Sn2CN4 (Aea2), +2.4% uniaxial strain parallel to [001] | BLYP | strain-induced change in total energy: 2.744 meV atom⁻¹ | axial stress under uniaxial loading (tensile positive): 1.835 GPa
SnSi3 (P-4m2), -1.5% uniaxial strain parallel to [100] | GFN1-xTB (tight binding) | strain-induced change in total energy: 1.423 meV atom⁻¹ | axial stress under uniaxial loading (tensile positive): -1.349 GPa
L12 ZrRh3, (111) in-plane biaxial strain of +1.2% | PET-MAD-S 1.6 (machine-learned potential) | strain-induced change in total energy: 5.927 meV atom⁻¹ | average of the two in-plane principal stresses (tension taken as positive): 5.059 GPa
MgSc2Pd3 (P4/mmm), +3.6% uniaxial strain along [110], other dimensions held | DFT (PBEsol) | strain-induced change in total energy: 12.20 meV atom⁻¹ | axial stress under uniaxial loading (tensile positive): 6.108 GPa